First-principles data

Calculations on ScInAl₂O₆ [R3, No. 146] with PBEsol yield a static dielectric constant of 14.2.